First-principles data

Q: What does r²SCAN give for CoNi₅S₈ (space group R-3m)?
A: The volume is 15 Å³ per atom.